r2SCAN meta-GGA gives the (0001) surface of LuH3 in P-3c1 (ending in 3 H over H) an isotropic surface stress f (tensile positive) of 1.6 N/m. r2SCAN+rVV10 with HSE06 band edges predicts that a La substitutional on Hg (La_{Hg}) in magnesium mercury telluride (Mg2HgTe3) in Cc, #9 has a ZPL (h⁺ capture at q = -1) of 1.31 eV, a relaxation energy for hole capture in charge state -1 of 0.49 eV, a mean phonon energy ħω for hole capture at q = -1 of 15 meV, a Huang–Rhys factor S (lower bound, hole capture, q = -1) of 33.7, a crossing-point barrier for nonradiative multiphonon hole capture by the center in charge state -1 of 0.34 eV and a luminescence peak if a centre of charge -1 captures a hole radiatively of 0.82 eV.